Relaxed structures from a DFT study of a Si vacancy near the interface of Si4O5N2 on Si(001)

They can include metastable forms and reference structures, such as a clean host or a free molecule. Learned potentials proposed many of the starting structures, and made any amorphous part.

A periodic cell (H6N22O54Si153, charge +1, net moment 1 μB), relaxed in r2SCAN:
235
Lattice="11.5491 0 0 0 11.5491 0 -0.5436 -0.5228 28.8671" pbc="T T T"
O 10.911 7.285 0.114
O 3.312 11.333 0.333
O 0.41 11.364 0.317
Si 9.306 3.836 0.538
Si 10.314 11.417 0.507
O 5.162 6.04 0.604
Si 4.955 11.259 0.627
Si 2.197 3.579 0.675
Si 4.586 7.551 0.662
Si 5.183 3.294 0.823
Si 9.479 7.45 0.973
Si 2.288 7.609 1.034
Si 1.859 11.368 1.138
Si 9.575 1.797 1.814
O 5.566 8.09 1.849
Si 5.485 5.243 2.042
Si 1.817 5.546 2.047
Si 9.571 9.577 1.964
Si 5.493 1.471 2.141
Si 9.406 5.519 2.203
Si 1.859 1.843 2.257
Si 5.551 9.68 2.297
Si 1.842 9.445 2.406
Si 7.596 1.737 3.274
Si 11.366 1.874 3.423
Si 7.418 5.611 3.41
Si 11.417 5.575 3.432
Si 7.635 9.668 3.404
Si 3.677 5.576 3.53
Si 11.355 9.471 3.528
Si 3.72 1.738 3.659
Si 3.717 9.592 3.771
Si 7.518 3.669 4.75
Si 7.52 7.619 4.71
Si 11.378 -0.082 4.803
Si 7.599 -0.046 4.842
Si 11.374 7.512 4.821
Si 3.728 3.702 4.949
Si 11.397 3.723 4.87
Si 3.725 7.532 4.898
Si 3.673 -0.077 5.099
Si 9.428 7.552 6.145
Si 9.495 -0.081 6.221
Si 9.437 3.728 6.18
Si 1.753 7.552 6.2
Si 5.671 7.575 6.209
Si 1.682 -0.089 6.284
Si 5.692 -0.087 6.287
Si 1.762 3.707 6.257
Si 5.679 3.696 6.256
Si 9.47 9.492 7.526
Si 1.735 1.812 7.647
Si 9.48 1.828 7.596
Si 1.763 5.654 7.6
Si 5.682 5.656 7.594
Si 9.446 5.659 7.559
Si 1.724 9.49 7.555
Si 5.654 9.493 7.594
Si 5.674 1.814 7.678
Si 3.716 5.67 8.941
Si 3.664 9.512 8.89
Si 11.375 9.502 8.93
Si 3.686 1.809 8.966
Si 7.614 1.809 9.035
Si 11.374 1.822 9.002
Si 7.579 5.668 8.99
Si 11.374 5.671 8.954
Si 7.587 9.493 8.952
Si -0.16 -0.138 10.329
Si 3.684 -0.141 10.284
Si 3.672 3.744 10.32
Si -0.173 3.751 10.339
Si -0.151 7.615 10.32
Si 3.674 7.621 10.294
Si 7.609 -0.162 10.362
Si 7.6 3.763 10.371
Si 7.596 7.597 10.356
Si 5.614 -0.152 11.624
Si 5.619 3.721 11.638
Si 5.611 7.673 11.63
Si 1.78 -0.122 11.676
Si 1.734 3.773 11.712
Si 1.759 7.602 11.713
Si 9.533 7.62 11.746
Si 9.53 -0.189 11.778
Si 9.518 3.773 11.774
Si 5.539 5.708 12.873
Si 1.746 1.812 13.031
Si 5.604 1.757 12.963
Si 9.44 1.787 13.055
Si 1.661 5.69 13.122
Si 9.627 5.735 13.131
Si 1.846 9.536 13.087
Si 5.705 9.56 13.085
Si 9.6 9.453 13.252
Si 7.509 5.806 14.076
Si 3.706 1.819 14.343
Si 3.666 5.709 14.32
Si 7.474 1.724 14.375
Si -0.188 1.775 14.393
Si 3.791 9.507 14.449
Si 7.603 9.632 14.547
Si 0.065 9.391 14.643
Si -0.111 5.804 14.863
Si 7.273 3.857 15.267
Si 7.388 7.565 15.614
Si 3.662 3.768 15.687
Si -0.189 -0.13 15.804
Si 3.766 -0.06 15.754
Si 3.581 7.556 15.79
Si 11.197 3.599 15.877
Si 7.618 -0.001 16.061
Si 1.129 7.697 16.171
Si 9.382 6.955 16.695
Si 8.964 3.769 16.763
Si 5.592 4.451 16.82
Si 1.771 0.133 16.972
H 1.824 1.748 16.96
Si 1.722 3.401 16.97
Si 5.612 6.816 16.982
Si 5.563 -0.023 17.287
N 9.123 5.348 17.394
Si 9.661 -0.046 17.47
O 8.218 2.674 17.786
O 1.067 8.078 17.8
O 5.3 10.099 18.109
N 9.749 7.551 18.318
O 6.001 3.943 18.357
O 9.492 10.172 18.383
N 5.59 1.321 18.451
O 2.024 3.619 18.544
O 6.146 6.946 18.53
O 10.187 1.09 18.557
Si 6.827 2.571 18.637
Si 9.604 5.936 18.901
O 3.249 8.658 19.226
Si 1.803 -0.054 19.328
Si 1.62 8.392 19.319
Si 9.364 8.871 19.338
O 11.002 5.278 19.381
Si 4.333 9.87 19.419
N 3.507 -0.154 19.594
Si 4.496 1.255 19.824
N 1 1.458 19.931
Si 7.067 7.04 19.871
N 7.764 8.633 19.92
N 1.08 9.986 19.886
Si 10.817 1.281 20.058
O 7.328 2.31 20.14
Si 1.902 2.993 20.059
N 8.411 5.904 20.093
O 1.214 7.075 20.266
N 3.447 2.469 20.605
O 7.467 -0.341 20.732
Si 0.366 5.674 20.67
O 10.347 8.965 20.682
O 5.327 9.572 20.663
O 10.561 -0.054 20.921
O 10.117 2.465 20.911
O 1.295 4.302 20.896
H 6.103 6.848 20.952
Si 6.935 9.694 20.971
Si -0.131 10.138 21.117
Si 7.002 1.138 21.241
N 5.321 1.081 21.37
Si 8.976 5.636 21.698
N 10.729 5.882 21.946
H 2.859 0.474 22.103
Si 3.843 1.559 22.108
O 8.593 4.142 22.189
Si 9.211 2.654 22.272
O 7.976 1.598 22.445
O 8.067 6.693 22.517
O 7.23 9.241 22.51
O 0.594 10.3 22.575
Si 7.186 7.81 23.281
O 5.606 7.407 23.354
O 10.12 2.472 23.581
O 3.914 2.025 23.662
H 1.256 4.76 23.677
Si 10.943 6.175 23.653
O 10.771 7.761 23.997
Si 1.004 10.852 24.092
H 7.031 4.398 24.3
N 0.838 5.473 24.261
O 3.211 8.089 24.324
O 2.496 -0.088 24.367
O 9.623 5.551 24.39
O 0.013 0.516 24.478
Si 4.687 7.509 24.684
Si 3.558 1.015 24.936
Si 10.498 1.645 24.917
N 7.813 7.763 24.876
N 7.086 4.961 25.137
N 0.862 9.467 25.081
Si 8.366 6.093 25.274
Si 10.886 8.744 25.295
O 4.902 0.257 25.421
O 4.578 6.027 25.373
O 9.774 9.906 25.418
Si 2.178 8.491 25.532
O 9.234 0.914 25.617
N 5.362 8.624 25.81
Si 1.329 5.535 25.925
O -0.454 2.719 25.957
Si 7.046 8.837 26.011
N 7.268 10.56 26.018
O 3.016 1.927 26.156
Si 5.718 5.144 26.155
O 1.799 7.058 26.196
Si 8.902 11.007 26.247
O 2.453 4.445 26.35
Si 5.927 -0.078 26.654
O 10.878 7.881 26.655
O 2.937 9.366 26.651
N 5.083 3.672 26.783
N 8.854 6.152 26.898
Si 3.387 3.286 27.006
N -0.016 5.228 26.962
Si 4.438 9.106 27.167
O 6.483 1.305 27.297
Si -0.394 3.586 27.32
O 6.285 6.031 27.403
Si 10.446 6.49 27.379
O 7.454 8.377 27.521
O 9.235 10.99 27.839
Si 6.063 2.757 27.926
Si 7.622 6.793 27.919
N 5.09 10.543 27.877
O 0.693 2.848 28.247
O 9.837 3.545 28.221
O 4.38 7.898 28.223
O 7.401 3.458 28.504
H 1.207 7.324 28.55
N 3.178 3.009 28.728

A periodic cell (H6N22O54Si153, charge +2), relaxed in r2SCAN:
235
Lattice="11.5491 0 0 0 11.5491 0 -0.5436 -0.5228 28.8671" pbc="T T T"
O 10.895 7.287 0.139
O 0.388 11.365 0.34
O 3.3 11.342 0.359
Si 10.288 11.43 0.501
Si 9.289 3.85 0.55
O 5.154 6.038 0.617
Si 4.947 11.268 0.618
Si 2.191 3.57 0.652
Si 4.581 7.552 0.66
Si 5.185 3.291 0.809
Si 9.452 7.452 0.973
Si 2.276 7.606 1.021
Si 1.84 11.37 1.142
Si 9.55 1.805 1.828
O 5.552 8.096 1.856
Si 1.798 5.543 2.045
Si 9.534 9.581 1.97
Si 5.471 5.24 2.05
Si 5.485 1.479 2.153
Si 9.376 5.529 2.223
Si 1.833 1.853 2.265
Si 5.527 9.68 2.316
Si 1.813 9.429 2.408
Si 7.578 1.74 3.289
Si 11.343 1.88 3.426
Si 7.394 5.614 3.428
Si 11.396 5.574 3.429
Si 7.608 9.678 3.422
Si 3.651 5.563 3.526
Si 11.321 9.483 3.525
Si 3.699 1.737 3.65
Si 3.678 9.586 3.771
Si 7.491 7.626 4.723
Si 11.348 -0.079 4.814
Si 7.492 3.673 4.767
Si 11.351 7.516 4.822
Si 7.568 -0.038 4.862
Si 11.373 3.729 4.878
Si 3.698 7.521 4.901
Si 3.699 3.699 4.954
Si 3.639 -0.084 5.095
Si 9.401 7.56 6.147
Si 9.464 -0.069 6.232
Si 9.416 3.732 6.183
Si 1.725 7.556 6.2
Si 5.637 7.579 6.212
Si 1.652 -0.085 6.285
Si 5.646 -0.082 6.287
Si 1.738 3.706 6.26
Si 5.646 3.695 6.261
Si 9.44 9.502 7.528
Si 1.71 1.812 7.65
Si 9.453 1.841 7.606
Si 1.734 5.653 7.599
Si 5.633 5.656 7.593
Si 9.421 5.662 7.555
Si 1.7 9.493 7.557
Si 5.61 9.501 7.593
Si 5.616 1.813 7.68
Si 3.63 9.518 8.902
Si 7.543 9.501 8.939
Si 11.344 9.511 8.927
Si 3.641 1.825 8.994
Si 7.561 1.805 9.01
Si 11.354 1.827 9.002
Si 3.677 5.678 8.951
Si 7.541 5.662 8.968
Si 11.346 5.677 8.95
Si -0.163 -0.131 10.326
Si 3.664 -0.136 10.298
Si 7.593 -0.149 10.345
Si 7.504 3.75 10.337
Si 3.594 3.768 10.35
Si 11.344 3.756 10.334
Si -0.181 7.621 10.309
Si 3.624 7.625 10.303
Si 7.545 7.595 10.315
Si 5.611 -0.127 11.62
Si 5.578 7.669 11.615
Si 1.763 -0.105 11.696
Si 5.548 3.744 11.663
Si 9.432 3.695 11.687
Si 1.708 7.636 11.735
Si 9.472 7.604 11.693
Si 9.52 -0.21 11.76
Si 1.662 3.832 11.771
Si 5.382 5.739 12.901
Si 1.737 1.838 13.037
Si 5.564 1.775 12.983
Si 9.425 1.758 13.045
Si 9.447 5.651 12.973
Si 5.751 9.562 13.034
Si 1.86 9.555 13.121
Si 1.503 5.777 13.203
Si 9.619 9.418 13.213
Si 7.399 5.778 14.035
Si 7.46 1.712 14.374
Si -0.193 1.786 14.386
Si 3.677 1.882 14.391
Si 3.525 5.797 14.402
Si 3.877 9.582 14.41
Si 7.638 9.616 14.522
Si 11.068 5.727 14.714
Si 0.056 9.391 14.668
Si 7.262 3.848 15.265
Si 7.522 7.532 15.571
Si 3.598 3.843 15.717
Si -0.14 -0.108 15.779
Si 3.754 -0.024 15.76
Si 11.195 3.607 15.842
Si 3.708 7.69 15.829
Si 7.633 -0.023 16.047
Si 9.534 6.841 16.608
Si 1.627 8.651 16.616
Si 8.986 3.731 16.746
Si 5.589 4.464 16.808
H 1.776 1.8 16.961
Si 1.704 3.292 17.009
Si 5.735 6.839 16.955
Si 1.802 11.026 16.971
Si 5.568 -0.037 17.281
Si 9.716 -0.037 17.431
N 9.192 5.298 17.396
O 8.21 2.645 17.746
O 1.194 7.965 18.055
O 5.321 10.078 18.097
N 9.841 7.529 18.216
O 6.006 3.942 18.334
O 9.617 10.154 18.312
N 5.614 1.31 18.438
O 10.193 1.1 18.531
O 6.237 6.95 18.507
Si 6.834 2.568 18.619
O 1.98 3.676 18.576
Si 9.692 5.94 18.882
Si 1.85 -0.129 19.325
Si 9.463 8.852 19.258
O 11.085 5.319 19.412
O 3.367 8.61 19.392
Si 4.411 9.865 19.457
N 3.559 -0.172 19.591
Si 1.746 8.34 19.555
Si 4.523 1.246 19.814
Si 7.155 7.072 19.843
N 1.042 1.405 19.876
N 7.858 8.661 19.854
Si 10.86 1.252 20.021
Si 1.916 2.966 20.047
N 1.199 9.943 20.047
O 7.349 2.331 20.122
N 8.498 5.947 20.078
O 1.329 7.023 20.48
N 3.469 2.448 20.593
O 10.416 8.926 20.628
O 7.552 -0.314 20.712
Si 0.425 5.633 20.741
O 5.445 9.605 20.671
O 10.585 -0.092 20.867
O 10.172 2.434 20.893
H 6.191 6.904 20.928
Si 7.054 9.71 20.941
O 1.3 4.229 20.96
Si -0.108 10.116 21.144
Si 7.041 1.151 21.221
N 5.361 1.081 21.358
Si 9.02 5.632 21.689
N 10.758 5.861 21.983
H 2.909 0.443 22.101
Si 3.876 1.544 22.094
O 8.636 4.13 22.149
Si 9.257 2.644 22.242
O 8.011 1.606 22.43
O 8.087 6.653 22.535
O 7.346 9.224 22.475
O 0.51 10.31 22.647
O 5.631 7.455 23.342
Si 7.226 7.809 23.263
O 10.155 2.462 23.564
O 3.933 2.013 23.653
H 1.281 4.756 23.707
Si 10.957 6.159 23.679
O 10.782 7.744 24.038
Si 0.988 10.861 24.131
H 7.045 4.393 24.302
N 0.853 5.465 24.29
O 3.216 8.099 24.332
O 2.493 -0.091 24.37
O 9.642 5.53 24.423
O 0.032 0.535 24.567
Si 4.7 7.523 24.666
Si 3.558 1.012 24.922
Si 10.487 1.661 24.922
N 7.827 7.758 24.876
N 7.098 4.953 25.143
N 0.865 9.472 25.119
O 4.593 6.034 25.348
Si 8.376 6.087 25.275
Si 10.891 8.743 25.32
O 4.895 0.25 25.431
O 9.778 9.907 25.432
Si 2.186 8.497 25.543
O 9.213 0.924 25.605
N 5.371 8.623 25.813
Si 1.336 5.546 25.945
O 11.032 2.757 25.972
Si 7.057 8.834 26.003
N 7.268 10.559 26.02
O 3.018 1.932 26.144
Si 5.722 5.15 26.14
O 1.809 7.068 26.219
Si 8.899 11.017 26.236
O 2.46 4.46 26.381
Si 5.929 -0.08 26.649
O 10.873 7.899 26.696
O 2.947 9.37 26.666
N 5.084 3.677 26.781
N 8.854 6.15 26.91
Si 3.391 3.284 26.992
N -0.008 5.246 26.994
Si 4.449 9.102 27.165
O 6.483 1.302 27.301
Si -0.405 3.607 27.33
O 6.275 6.03 27.403
Si 10.441 6.501 27.397
O 7.455 8.38 27.522
O 9.225 11.016 27.838
Si 6.068 2.76 27.908
Si 7.613 6.794 27.91
N 5.092 10.542 27.888
O 0.695 2.838 28.227
O 4.389 7.903 28.235
O 9.863 3.582 28.291
O 7.405 3.458 28.492
H 1.192 7.33 28.542
N 3.179 2.997 28.727

A periodic cell (H6N22O54Si153, charge +1, net moment 1 μB), relaxed in r2SCAN:
235
Lattice="11.5491 0 0 0 11.5491 0 -0.5436 -0.5228 28.8671" pbc="T T T"
O 10.897 7.288 0.139
O 3.299 11.339 0.346
O 0.39 11.366 0.329
Si 10.292 11.428 0.506
Si 9.292 3.848 0.555
O 5.153 6.039 0.612
Si 4.945 11.264 0.623
Si 2.193 3.573 0.659
Si 4.579 7.552 0.662
Si 5.185 3.293 0.818
Si 9.456 7.454 0.979
Si 2.276 7.609 1.026
Si 1.842 11.37 1.139
Si 9.553 1.803 1.825
O 5.55 8.094 1.857
Si 5.47 5.243 2.05
Si 1.798 5.544 2.041
Si 9.54 9.584 1.97
Si 5.482 1.475 2.148
Si 9.377 5.528 2.221
Si 1.836 1.849 2.259
Si 5.528 9.681 2.31
Si 1.815 9.437 2.405
Si 7.576 1.741 3.286
Si 11.345 1.879 3.425
Si 7.392 5.617 3.427
Si 11.397 5.577 3.43
Si 7.608 9.677 3.418
Si 3.651 5.57 3.527
Si 11.326 9.48 3.527
Si 3.698 1.74 3.652
Si 3.682 9.589 3.769
Si 7.491 7.627 4.722
Si 11.349 -0.078 4.81
Si 7.491 3.674 4.763
Si 11.35 7.517 4.823
Si 7.567 -0.038 4.858
Si 11.374 3.728 4.874
Si 3.696 7.527 4.899
Si 3.699 3.702 4.95
Si 3.638 -0.08 5.093
Si 9.402 7.56 6.149
Si 9.464 -0.07 6.229
Si 9.416 3.733 6.181
Si 1.725 7.557 6.202
Si 5.636 7.58 6.213
Si 1.652 -0.084 6.285
Si 5.645 -0.082 6.287
Si 1.738 3.708 6.26
Si 5.644 3.698 6.26
Si 9.439 9.502 7.529
Si 1.708 1.814 7.649
Si 9.451 1.841 7.604
Si 1.733 5.655 7.601
Si 5.636 5.658 7.594
Si 9.419 5.661 7.558
Si 1.696 9.495 7.557
Si 5.609 9.501 7.594
Si 5.616 1.815 7.679
Si 3.627 9.521 8.902
Si 7.543 9.501 8.942
Si 11.344 9.512 8.93
Si 3.639 1.827 8.994
Si 7.56 1.806 9.011
Si 11.352 1.828 9.004
Si 3.676 5.68 8.953
Si 7.54 5.661 8.972
Si 11.345 5.677 8.954
Si 7.593 -0.15 10.348
Si -0.166 -0.13 10.331
Si 3.662 -0.133 10.298
Si 7.505 3.748 10.342
Si 11.342 3.756 10.338
Si -0.183 7.623 10.314
Si 3.624 7.63 10.306
Si 7.546 7.593 10.321
Si 3.596 3.77 10.353
Si 5.61 -0.125 11.619
Si 5.577 7.671 11.617
Si 1.764 -0.101 11.699
Si 5.547 3.744 11.667
Si 9.43 3.693 11.693
Si 1.707 7.64 11.739
Si 9.472 7.599 11.7
Si 9.519 -0.212 11.766
Si 1.661 3.835 11.774
Si 5.388 5.741 12.905
Si 1.736 1.843 13.041
Si 5.564 1.772 12.986
Si 9.451 5.645 12.982
Si 5.75 9.566 13.037
Si 9.426 1.756 13.051
Si 1.855 9.562 13.126
Si 1.506 5.782 13.209
Si 9.617 9.413 13.22
Si 7.401 5.781 14.037
Si 7.459 1.713 14.374
Si -0.192 1.787 14.39
Si 3.677 1.884 14.392
Si 3.527 5.799 14.403
Si 3.877 9.583 14.41
Si 7.637 9.616 14.524
Si 11.07 5.727 14.724
Si 0.055 9.394 14.674
Si 7.268 3.85 15.268
Si 7.53 7.532 15.578
Si 3.6 3.845 15.721
Si -0.14 -0.105 15.78
Si 3.755 -0.022 15.761
Si 11.196 3.605 15.846
Si 3.706 7.692 15.83
Si 7.634 -0.022 16.049
Si 9.548 6.84 16.601
Si 1.621 8.648 16.611
Si 8.99 3.732 16.743
Si 5.591 4.466 16.806
H 1.78 1.805 16.97
Si 1.706 3.297 17.008
Si 5.738 6.84 16.952
Si 1.804 11.022 16.968
Si 5.57 -0.035 17.276
Si 9.715 -0.037 17.426
N 9.195 5.3 17.397
O 8.214 2.648 17.75
O 1.195 7.962 18.056
O 5.323 10.081 18.1
N 9.847 7.53 18.217
O 6.006 3.944 18.338
O 9.62 10.157 18.316
N 5.616 1.311 18.44
O 10.192 1.098 18.534
O 6.232 6.95 18.51
Si 6.835 2.571 18.617
O 1.982 3.682 18.579
Si 9.694 5.942 18.878
Si 1.851 -0.129 19.316
Si 9.467 8.852 19.255
O 11.085 5.319 19.415
O 3.368 8.612 19.398
Si 4.412 9.867 19.456
N 3.559 -0.17 19.595
Si 1.746 8.341 19.552
Si 4.524 1.246 19.812
Si 7.157 7.073 19.838
N 1.044 1.407 19.877
N 7.861 8.661 19.853
Si 10.861 1.252 20.02
Si 1.917 2.968 20.045
N 1.2 9.944 20.046
O 7.349 2.334 20.123
N 8.501 5.949 20.078
O 1.33 7.025 20.482
N 3.47 2.45 20.594
O 10.415 8.929 20.63
O 7.553 -0.313 20.714
Si 0.426 5.634 20.741
O 5.446 9.606 20.671
O 10.589 -0.088 20.873
O 10.174 2.434 20.895
H 6.198 6.906 20.929
Si 7.055 9.71 20.938
O 1.302 4.23 20.963
Si -0.106 10.118 21.142
Si 7.041 1.152 21.219
N 5.362 1.081 21.359
Si 9.021 5.634 21.687
N 10.759 5.862 21.984
H 2.909 0.443 22.101
Si 3.876 1.544 22.092
O 8.638 4.131 22.149
Si 9.257 2.645 22.242
O 8.011 1.607 22.43
O 8.089 6.652 22.537
O 7.346 9.224 22.473
O 0.515 10.308 22.646
O 5.632 7.454 23.343
Si 7.227 7.809 23.262
O 10.152 2.463 23.566
O 3.933 2.013 23.651
H 1.273 4.747 23.709
Si 10.957 6.159 23.68
O 10.786 7.745 24.039
Si 0.99 10.861 24.13
H 7.048 4.396 24.303
N 0.853 5.463 24.29
O 3.219 8.098 24.331
O 2.494 -0.089 24.372
O 9.642 5.532 24.423
O 0.032 0.536 24.562
Si 4.703 7.522 24.669
Si 3.56 1.015 24.923
Si 10.489 1.661 24.924
N 7.828 7.759 24.875
N 7.1 4.954 25.144
N 0.867 9.473 25.118
O 4.596 6.033 25.349
Si 8.378 6.089 25.277
Si 10.893 8.744 25.322
O 4.897 0.252 25.43
O 9.78 9.908 25.433
Si 2.188 8.497 25.542
O 9.216 0.923 25.607
N 5.372 8.623 25.813
Si 1.338 5.544 25.946
O 11.037 2.756 25.972
Si 7.057 8.836 26.004
N 7.269 10.56 26.018
O 3.021 1.936 26.143
Si 5.724 5.148 26.144
O 1.809 7.067 26.214
Si 8.9 11.017 26.241
O 2.463 4.459 26.377
Si 5.928 -0.08 26.653
O 10.877 7.898 26.695
O 2.95 9.369 26.662
N 5.086 3.676 26.783
N 8.856 6.153 26.91
Si 3.393 3.285 27
N -0.007 5.245 26.992
Si 4.451 9.102 27.168
O 6.481 1.303 27.301
Si -0.402 3.605 27.334
O 6.28 6.033 27.402
Si 10.445 6.5 27.4
O 7.458 8.381 27.52
O 9.225 11.013 27.84
Si 6.067 2.76 27.917
Si 7.617 6.795 27.916
N 5.094 10.541 27.887
O 0.7 2.839 28.227
O 4.388 7.898 28.231
O 9.862 3.579 28.285
O 7.409 3.458 28.491
H 1.196 7.33 28.544
N 3.18 3 28.728

A periodic cell (H6N22O54Si153), relaxed in r2SCAN:
235
Lattice="11.5491 0 0 0 11.5491 0 -0.5436 -0.5228 28.8671" pbc="T T T"
O 10.926 7.29 0.154
O 3.311 11.327 0.322
O 0.404 11.354 0.303
Si 10.309 11.418 0.502
Si 9.314 3.84 0.567
O 5.158 6.029 0.595
Si 4.954 11.249 0.625
Si 2.21 3.56 0.657
Si 4.58 7.539 0.656
Si 5.208 3.284 0.828
Si 9.482 7.446 0.997
Si 2.278 7.598 1.016
Si 1.854 11.357 1.123
Si 9.566 1.79 1.815
O 5.551 8.076 1.851
Si 5.477 5.239 2.039
Si 1.795 5.533 2.019
Si 9.556 9.58 1.961
Si 5.488 1.457 2.14
Si 1.842 1.832 2.238
Si 9.385 5.518 2.225
Si 5.535 9.669 2.295
Si 1.821 9.431 2.386
Si 7.584 1.729 3.27
Si 11.354 1.864 3.419
Si 7.394 5.614 3.415
Si 11.404 5.564 3.432
Si 7.619 9.662 3.397
Si 3.648 5.569 3.503
Si 11.338 9.464 3.522
Si 3.698 1.731 3.637
Si 3.689 9.579 3.751
Si 7.488 3.663 4.738
Si 7.494 7.618 4.709
Si 7.581 -0.054 4.831
Si 11.35 7.505 4.819
Si 11.356 11.458 4.799
Si 3.686 3.699 4.914
Si 11.367 3.71 4.869
Si 3.692 7.521 4.877
Si 3.637 -0.088 5.067
Si 9.399 7.542 6.145
Si 5.654 -0.101 6.24
Si 9.469 -0.09 6.217
Si 1.736 3.697 6.244
Si 5.627 3.696 6.213
Si 9.398 3.713 6.176
Si 1.729 7.545 6.193
Si 5.632 7.569 6.188
Si 1.661 -0.098 6.27
Si 1.699 9.485 7.545
Si 9.43 9.485 7.525
Si 1.71 1.803 7.629
Si 5.607 1.805 7.601
Si 9.429 1.816 7.6
Si 1.731 5.642 7.589
Si 5.628 5.643 7.559
Si 9.402 5.644 7.556
Si 5.604 9.493 7.559
Si 3.667 1.787 8.938
Si 3.68 5.658 8.931
Si 11.34 5.657 8.939
Si 3.637 9.51 8.883
Si 7.517 9.49 8.924
Si 11.346 9.499 8.914
Si 7.497 1.795 8.975
Si 11.35 1.827 8.978
Si 7.507 5.642 8.958
Si 7.444 -0.151 10.318
Si 3.634 -0.144 10.285
Si 11.337 -0.129 10.297
Si -0.164 3.744 10.335
Si 3.681 3.712 10.289
Si 7.517 3.723 10.324
Si -0.19 7.606 10.294
Si 3.632 7.617 10.278
Si 7.485 7.58 10.301
Si 9.387 -0.102 11.626
Si 9.425 7.615 11.626
Si 1.726 -0.109 11.66
Si 5.585 3.698 11.673
Si 9.452 3.71 11.665
Si 1.788 3.755 11.691
Si 1.726 7.609 11.694
Si 5.539 7.632 11.654
Si 5.498 11.329 11.716
Si 5.495 5.692 12.941
Si 9.552 5.675 12.929
Si 5.565 1.731 13.01
Si 1.747 1.81 13.042
Si 9.427 1.78 13.039
Si 9.279 9.55 12.979
Si 1.874 5.686 13.074
Si 1.697 9.555 13.069
Si 5.421 9.441 13.211
Si 7.533 5.788 14.053
Si 11.198 9.562 14.259
Si 7.477 1.718 14.382
Si -0.193 1.78 14.401
Si 3.683 1.826 14.407
Si -0.098 5.585 14.352
Si 7.44 9.648 14.492
Si 3.764 5.868 14.555
Si 3.46 9.408 14.691
Si 7.335 3.855 15.289
Si -0.091 7.625 15.51
Si 7.593 7.591 15.571
Si 3.639 3.816 15.708
Si -0.239 -0.16 15.758
Si 3.679 -0.06 15.813
Si -0.278 3.662 15.805
Si 7.585 -0.024 16.056
Si 1.791 8.619 16.579
Si 9.076 3.881 16.742
Si 5.614 4.324 16.831
Si 9.56 7.146 16.789
Si 5.945 6.631 16.894
H 1.771 1.818 16.998
Si 1.751 3.311 17.007
Si 1.705 10.992 16.971
Si 5.546 -0.059 17.302
N 9.318 5.469 17.37
Si 9.667 -0.048 17.467
O 8.334 2.789 17.794
O 1.765 7.859 18.056
O 5.363 10.08 18.195
N 5.679 1.311 18.441
O 6.046 3.9 18.387
O 6.385 6.887 18.448
N 9.866 7.62 18.445
O 9.523 10.201 18.439
O 10.218 1.099 18.535
Si 6.939 2.561 18.622
O 2.007 3.71 18.582
Si 9.732 5.979 18.929
Si 1.857 -0.122 19.299
O 11.12 5.328 19.441
Si 9.434 8.923 19.432
N 3.573 -0.125 19.589
Si 1.905 8.325 19.615
Si 4.471 9.929 19.572
O 3.509 8.633 19.693
Si 4.564 1.29 19.8
N 1.076 1.433 19.868
Si 7.179 7.039 19.869
Si 10.896 1.28 20.015
Si 1.951 2.986 20.043
N 7.831 8.646 19.99
N 1.218 9.914 20.021
O 7.458 2.279 20.116
N 8.51 5.899 20.104
O 1.36 7.034 20.513
N 3.505 2.48 20.597
O 7.637 -0.321 20.816
Si 0.462 5.641 20.764
O 10.388 9.006 20.789
O 5.476 9.745 20.821
O 10.671 -0.049 20.893
O 10.201 2.455 20.899
H 6.147 6.837 20.886
O 1.338 4.239 20.98
Si 7.076 9.731 21.066
Si 7.093 1.154 21.246
Si -0.044 10.146 21.172
N 5.409 1.127 21.345
Si 9.048 5.626 21.712
N 10.786 5.862 22.001
H 2.963 0.457 22.1
Si 3.92 1.566 22.088
O 8.671 4.132 22.198
Si 9.298 2.648 22.258
O 8.036 1.636 22.468
O 8.114 6.667 22.536
O 7.374 9.245 22.595
O 0.605 10.347 22.657
Si 7.26 7.794 23.31
O 5.666 7.426 23.358
O 10.216 2.443 23.561
O 3.977 2.024 23.652
H 1.286 4.729 23.726
Si 10.986 6.157 23.696
O 10.819 7.742 24.049
Si 1.041 10.872 24.157
H 7.099 4.357 24.334
N 0.882 5.457 24.3
O 3.25 8.08 24.333
O 2.545 -0.084 24.382
O 9.67 5.529 24.438
O 0.08 0.536 24.609
Si 4.732 7.505 24.681
Si 3.608 1.026 24.926
Si 10.519 1.656 24.936
N 7.858 7.732 24.913
N 0.9 9.469 25.122
N 7.133 4.935 25.162
Si 8.409 6.069 25.309
Si 10.925 8.743 25.33
O 4.943 0.261 25.428
O 4.627 6.016 25.359
O 9.809 9.904 25.428
Si 2.22 8.489 25.542
O 9.235 0.912 25.59
N 5.401 8.61 25.82
O 11.03 2.768 25.979
Si 1.366 5.539 25.959
Si 7.083 8.821 26.027
N 7.294 10.545 26.022
O 3.053 1.939 26.141
Si 5.755 5.133 26.159
O 1.835 7.064 26.216
Si 8.923 11.009 26.238
O 2.494 4.457 26.382
Si 5.957 -0.089 26.662
O 10.901 7.896 26.702
O 2.982 9.37 26.651
N 5.115 3.664 26.791
N 8.889 6.138 26.936
Si 3.42 3.281 27.014
N 0.023 5.244 27.003
Si 4.476 9.094 27.172
O 6.512 1.291 27.311
Si -0.377 3.604 27.348
O 6.311 6.026 27.407
Si 10.476 6.499 27.419
O 7.482 8.37 27.543
O 9.243 11.012 27.832
Si 6.095 2.748 27.931
Si 7.645 6.784 27.939
N 5.117 10.532 27.885
O 0.739 2.823 28.203
O 4.397 7.883 28.222
O 9.905 3.587 28.318
O 7.446 3.448 28.476
H 1.213 7.328 28.529
N 3.204 2.991 28.731
